Simulation summary

## SrNi5As3 in Cmcm
DFT-r2SCAN results
bulk elastic modulus: 133 GPa

## Co24Pt5 in #217
DFT-r2SCAN results
bulk elastic modulus: 223 GPa

## BeSnAsP in Cc
DFT-r2SCAN results
bulk elastic modulus: 73 GPa

## VSO4 in #63
r²SCAN+U results
bulk elastic modulus: 83 GPa

## GaCrO3 in #15
r²SCAN+U results
bulk elastic modulus: 192 GPa

## Sn3W(PO4)6 in #146
r²SCAN+rVV10 results
bulk elastic modulus: 60 GPa

## Ca3MnO4 in #12
DFT-r2SCAN results
bulk elastic modulus: 125 GPa

## HfSe in #187
r²SCAN+rVV10 results
bulk elastic modulus: 140 GPa

## Cu3ScS3 in #148
DFT-r2SCAN results
bulk elastic modulus: 89 GPa

## GaVSe2O8 in #14
r²SCAN+U+rVV10 results
bulk elastic modulus: 45 GPa

## GdPd5Al2 in #139
DFT-r2SCAN results
bulk elastic modulus: 146 GPa

## Si2TeSe in #166
DFT-r2SCAN results
bulk elastic modulus: 59 GPa

## YSc2Rh in Pnma
DFT-r2SCAN results
bulk elastic modulus: 70 GPa

## Sr5MoN5 in C2/m
r²SCAN+rVV10 results
bulk elastic modulus: 47 GPa

## BaCu2O3 in Cmmm
r²SCAN+U results
bulk elastic modulus: 98 GPa

## BaCu2Sb2 in #129
DFT-r2SCAN results
bulk elastic modulus: 64 GPa

## Hf3Cu4Ga4 in Immm
DFT-r2SCAN results
bulk elastic modulus: 143 GPa

## ScAlCO in #186
DFT-r2SCAN results
bulk elastic modulus: 185 GPa

## CuBTeSe in #9
DFT-r2SCAN results
bulk elastic modulus: 85 GPa

## FeTi6N4 in Cmcm
r²SCAN+rVV10 results
bulk elastic modulus: 248 GPa

## Zr2SnGe3 in #51
DFT-r2SCAN results
bulk elastic modulus: 110 GPa

## Zn4TeSe3 in #31
r²SCAN+rVV10 results
bulk elastic modulus: 63 GPa

## Mg2CdZnSe4 in #121
DFT-r2SCAN results
bulk elastic modulus: 53 GPa

## rhombohedral CsPbF3
DFT-r2SCAN results
bulk elastic modulus: 33 GPa